Calculated properties

When CaLaGa2 (#225) is calculated with r²SCAN, the shortest Ca–Ga bond length is 3.22 Å and the shortest La–Ga bond length is 3.22 Å.